Calculated properties

According to DFT (PBEsol), LiAgCO₃ (space group No. 4) (remark: doubtful: the cell and its end members may not have kept one structure) has an energy of mixing from Ag2CO3 and Li2CO3 in the P21/m structure of 15.09 meV/atom.